Computed values

According to r2SCAN meta-GGA, ThOs2Si2 (space group I4/mmm) has a u$_{rms}$ of Th along c at 298 K of 0.070 Å, a root-mean-square displacement of thorium perpendicular to the c axis at 298 K of 0.070 Å, a u$_{rms}$ of Os along c at 298 K of 0.064 Å, a root-mean-square displacement of osmium perpendicular to the c axis at 298 K of 0.051 Å, a u$_{rms}$ of Si along c at 298 K of 0.066 Å and a root-mean-square displacement of silicon perpendicular to the c axis at 298 K of 0.062 Å.
At the r2SCAN+U level, NaNiF$_{3}$ (sodium nickel fluoride) (space group #62) shows a F a-axis RMS displacement at 298 K of 0.103 Å, an rms displacement of F along the b axis at 298 K of 0.107 Å and a u$_{rms}$ of F along c at 298 K of 0.104 Å.
At the r2SCAN meta-GGA level, Rh2VSn (space group I4/mmm) shows a u$_{rms}$ of Rh along c at 298 K of 0.085 Å, a root-mean-square displacement of rhodium perpendicular to the c axis at 298 K of 0.068 Å, a u$_{rms}$ of V along c at 298 K of 0.074 Å, a root-mean-square displacement of vanadium perpendicular to the c axis at 298 K of 0.070 Å, a u$_{rms}$ of Sn along c at 298 K of 0.070 Å and a root-mean-square displacement of tin perpendicular to the c axis at 298 K of 0.068 Å.
According to r2SCAN meta-GGA, InLuO$_{3}$ (space group #185) has a u$_{rms}$ of Lu along c at 298 K of 0.065 Å, a root-mean-square displacement of lutetium perpendicular to the c axis at 298 K of 0.064 Å, a u$_{rms}$ of In along c at 298 K of 0.059 Å, a root-mean-square displacement of indium perpendicular to the c axis at 298 K of 0.068 Å, a u$_{rms}$ of O along c at 298 K of 0.074 Å and a root-mean-square displacement of oxygen perpendicular to the c axis at 298 K of 0.078 Å.
According to r2SCAN meta-GGA, AgHfS$_{4}$Y (space group #74) has a Hf a-axis RMS displacement at 298 K of 0.086 Å, an rms displacement of Hf along the b axis at 298 K of 0.103 Å, a u$_{rms}$ of Hf along c at 298 K of 0.091 Å, a S a-axis RMS displacement at 298 K of 0.092 Å, an rms displacement of S along the b axis at 298 K of 0.102 Å and a u$_{rms}$ of S along c at 298 K of 0.097 Å.
According to r2SCAN+U, Ca$_{2}$Cr$_{2}$O$_{7}$ (space group #2) has an O a-axis RMS displacement at 298 K of 0.099 Å, an rms displacement of O along the b axis at 298 K of 0.107 Å and a u$_{rms}$ of O along c at 298 K of 0.107 Å.
At the r2SCAN+rVV10 level, MgSeTeZn (space group #160) shows a u$_{rms}$ of Se along c at 298 K of 0.114 Å and a root-mean-square displacement of selenium perpendicular to the c axis at 298 K of 0.114 Å.
According to r2SCAN meta-GGA, SrP8N14 (space group Cmcm) has a N a-axis RMS displacement at 298 K of 0.074 Å, an rms displacement of N along the b axis at 298 K of 0.069 Å and a u$_{rms}$ of N along c at 298 K of 0.073 Å.
At the r2SCAN+U level, GaNi$_{2}$O$_{6}$Sb (space group #146) shows a u$_{rms}$ of Ni along c at 298 K of 0.064 Å, a root-mean-square displacement of nickel perpendicular to the c axis at 298 K of 0.060 Å, a u$_{rms}$ of Ga along c at 298 K of 0.064 Å, a root-mean-square displacement of gallium perpendicular to the c axis at 298 K of 0.060 Å, a u$_{rms}$ of Sb along c at 298 K of 0.052 Å and a root-mean-square displacement of antimony perpendicular to the c axis at 298 K of 0.050 Å.
At the r2SCAN meta-GGA level, RbBe$_{2}$(BO$_{3}$)F$_{2}$ (RBBF) (space group #155) shows a u$_{rms}$ of Rb along c at 298 K of 0.170 Å, a root-mean-square displacement of rubidium perpendicular to the c axis at 298 K of 0.126 Å, a u$_{rms}$ of Be along c at 298 K of 0.124 Å, a root-mean-square displacement of beryllium perpendicular to the c axis at 298 K of 0.076 Å, a u$_{rms}$ of B along c at 298 K of 0.124 Å and a root-mean-square displacement of boron perpendicular to the c axis at 298 K of 0.063 Å.
According to r2SCAN+rVV10, Ba$_{2}$SeTe (space group #166) has a u$_{rms}$ of Ba along c at 298 K of 0.109 Å, a root-mean-square displacement of barium perpendicular to the c axis at 298 K of 0.109 Å, a u$_{rms}$ of Te along c at 298 K of 0.109 Å, a root-mean-square displacement of tellurium perpendicular to the c axis at 298 K of 0.111 Å, a u$_{rms}$ of Se along c at 298 K of 0.113 Å and a root-mean-square displacement of selenium perpendicular to the c axis at 298 K of 0.111 Å.
At the r2SCAN meta-GGA level, Cu$_{2}$S$_{3}$Ti (space group #12) shows a S a-axis RMS displacement at 298 K of 0.092 Å, an rms displacement of S along the b axis at 298 K of 0.091 Å and a u$_{rms}$ of S along c at 298 K of 0.091 Å.
According to r2SCAN+U, alpha-NiMoO4 (space group C2/m) has an O a-axis RMS displacement at 298 K of 0.088 Å, an rms displacement of O along the b axis at 298 K of 0.090 Å and a u$_{rms}$ of O along c at 298 K of 0.088 Å.
According to r2SCAN+U, MnO$_{3}$Zr (space group #161) has a u$_{rms}$ of Mn along c at 298 K of 0.088 Å, a root-mean-square displacement of manganese perpendicular to the c axis at 298 K of 0.077 Å, a u$_{rms}$ of Zr along c at 298 K of 0.063 Å, a root-mean-square displacement of zirconium perpendicular to the c axis at 298 K of 0.061 Å, a u$_{rms}$ of O along c at 298 K of 0.085 Å and a root-mean-square displacement of oxygen perpendicular to the c axis at 298 K of 0.077 Å.
According to r2SCAN meta-GGA, BaMg3GeN4 (space group Cm) has a Ba a-axis RMS displacement at 298 K of 0.083 Å, an rms displacement of Ba along the b axis at 298 K of 0.079 Å, a u$_{rms}$ of Ba along c at 298 K of 0.085 Å, a Mg a-axis RMS displacement at 298 K of 0.076 Å, an rms displacement of Mg along the b axis at 298 K of 0.070 Å and a u$_{rms}$ of Mg along c at 298 K of 0.078 Å.
At the r2SCAN meta-GGA level, Cs2ZrO3 (space group Cmcm) shows an O a-axis RMS displacement at 298 K of 0.149 Å, an rms displacement of O along the b axis at 298 K of 0.138 Å and a u$_{rms}$ of O along c at 298 K of 0.131 Å.
According to r2SCAN meta-GGA, SrY$_{2}$O$_{4}$ (strontium yttrium oxide) (space group #63) has a Sr a-axis RMS displacement at 298 K of 0.073 Å, an rms displacement of Sr along the b axis at 298 K of 0.078 Å, a u$_{rms}$ of Sr along c at 298 K of 0.095 Å, an Y a-axis RMS displacement at 298 K of 0.067 Å, an rms displacement of Y along the b axis at 298 K of 0.064 Å and a u$_{rms}$ of Y along c at 298 K of 0.069 Å.
At the r2SCAN+U level, FMnO (space group #12) shows a F a-axis RMS displacement at 298 K of 0.089 Å, an rms displacement of F along the b axis at 298 K of 0.110 Å and a u$_{rms}$ of F along c at 298 K of 0.088 Å.
At the r2SCAN+U level, Mg$_{2}$NiO$_{3}$ (space group #12) shows an O a-axis RMS displacement at 298 K of 0.064 Å, an rms displacement of O along the b axis at 298 K of 0.063 Å and a u$_{rms}$ of O along c at 298 K of 0.064 Å.
At the r2SCAN meta-GGA level, La$_{5}$O$_{12}$Ta$_{2}$ (space group #12) shows an O a-axis RMS displacement at 298 K of 0.084 Å, an rms displacement of O along the b axis at 298 K of 0.082 Å and a u$_{rms}$ of O along c at 298 K of 0.086 Å.
At the r2SCAN meta-GGA level, Ba$_{2}$F$_{2}$Fe$_{2}$OS$_{2}$ (space group #139) shows a u$_{rms}$ of S along c at 298 K of 0.089 Å, a root-mean-square displacement of sulfur perpendicular to the c axis at 298 K of 0.093 Å, a u$_{rms}$ of F along c at 298 K of 0.110 Å and a root-mean-square displacement of fluorine perpendicular to the c axis at 298 K of 0.102 Å.
According to r2SCAN+rVV10, Bi2O2(TeO3) (space group Aem2) has a Bi a-axis RMS displacement at 298 K of 0.092 Å, an rms displacement of Bi along the b axis at 298 K of 0.098 Å, a u$_{rms}$ of Bi along c at 298 K of 0.088 Å, a Te a-axis RMS displacement at 298 K of 0.092 Å, an rms displacement of Te along the b axis at 298 K of 0.090 Å and a u$_{rms}$ of Te along c at 298 K of 0.091 Å.
According to r2SCAN meta-GGA, hexagonal pentatitanium trisilicide has a u$_{rms}$ of Ti along c at 298 K of 0.066 Å, a root-mean-square displacement of titanium perpendicular to the c axis at 298 K of 0.063 Å, a u$_{rms}$ of Si along c at 298 K of 0.080 Å and a root-mean-square displacement of silicon perpendicular to the c axis at 298 K of 0.062 Å.
According to r2SCAN meta-GGA, Ca3Zn2P4 (space group C2/m) has a Ca a-axis RMS displacement at 298 K of 0.099 Å, an rms displacement of Ca along the b axis at 298 K of 0.096 Å, a u$_{rms}$ of Ca along c at 298 K of 0.099 Å, a Zn a-axis RMS displacement at 298 K of 0.098 Å, an rms displacement of Zn along the b axis at 298 K of 0.094 Å and a u$_{rms}$ of Zn along c at 298 K of 0.097 Å.
According to r2SCAN meta-GGA, AgCuIn$_{2}$S$_{4}$ (space group #121) has a u$_{rms}$ of Ag along c at 298 K of 0.186 Å, a root-mean-square displacement of silver perpendicular to the c axis at 298 K of 0.160 Å, a u$_{rms}$ of Cu along c at 298 K of 0.134 Å, a root-mean-square displacement of copper perpendicular to the c axis at 298 K of 0.144 Å, a u$_{rms}$ of In along c at 298 K of 0.114 Å and a root-mean-square displacement of indium perpendicular to the c axis at 298 K of 0.108 Å.
At the r2SCAN+rVV10 level, Na3GeTe3 (space group P21/c) shows a Te a-axis RMS displacement at 298 K of 0.157 Å, an rms displacement of Te along the b axis at 298 K of 0.163 Å and a u$_{rms}$ of Te along c at 298 K of 0.170 Å.
At the r2SCAN meta-GGA level, γ-titanium aluminide shows a u$_{rms}$ of Ti along c at 298 K of 0.075 Å, a root-mean-square displacement of titanium perpendicular to the c axis at 298 K of 0.070 Å, a u$_{rms}$ of Al along c at 298 K of 0.070 Å and a root-mean-square displacement of aluminum perpendicular to the c axis at 298 K of 0.076 Å.
According to r2SCAN meta-GGA, beta-potassium silanide has a K a-axis RMS displacement at 298 K of 0.166 Å, an rms displacement of K along the b axis at 298 K of 0.172 Å, a u$_{rms}$ of K along c at 298 K of 0.165 Å, a Si a-axis RMS displacement at 298 K of 0.151 Å, an rms displacement of Si along the b axis at 298 K of 0.167 Å and a u$_{rms}$ of Si along c at 298 K of 0.150 Å.
At the r2SCAN meta-GGA level, BaPdF4 (space group I4/mcm) shows a u$_{rms}$ of Ba along c at 298 K of 0.121 Å, a root-mean-square displacement of barium perpendicular to the c axis at 298 K of 0.106 Å, a u$_{rms}$ of Pd along c at 298 K of 0.098 Å, a root-mean-square displacement of palladium perpendicular to the c axis at 298 K of 0.106 Å, a u$_{rms}$ of F along c at 298 K of 0.144 Å and a root-mean-square displacement of fluorine perpendicular to the c axis at 298 K of 0.145 Å.
At the r2SCAN meta-GGA level, La3CoAlS7 (space group P63) shows a u$_{rms}$ of S along c at 298 K of 0.098 Å and a root-mean-square displacement of sulfur perpendicular to the c axis at 298 K of 0.096 Å.
At the r2SCAN+rVV10 level, hexagonal gallium telluride shows a u$_{rms}$ of Ga along c at 298 K of 0.131 Å, a root-mean-square displacement of gallium perpendicular to the c axis at 298 K of 0.125 Å, a u$_{rms}$ of Te along c at 298 K of 0.136 Å and a root-mean-square displacement of tellurium perpendicular to the c axis at 298 K of 0.115 Å.
According to r2SCAN meta-GGA, FeB-type hafnium monosilicide has a Hf a-axis RMS displacement at 298 K of 0.057 Å, an rms displacement of Hf along the b axis at 298 K of 0.057 Å, a u$_{rms}$ of Hf along c at 298 K of 0.054 Å, a Si a-axis RMS displacement at 298 K of 0.064 Å, an rms displacement of Si along the b axis at 298 K of 0.059 Å and a u$_{rms}$ of Si along c at 298 K of 0.063 Å.